[SbCl₃(H₂O)] in water (four-coordinate seesaw, total spin 0) was studied in B3LYP-D4/C-PCM with 12 explicit outer waters, where its average antimony–chlorine bond length equals 2.469 Å, its Sb–water bond distance (avg.) equals 2.416 Å, its number of hydrogen bonds donated to outer-sphere water molecules equals 2 and its number of hydrogen bonds accepted from outer-sphere water molecules equals 2.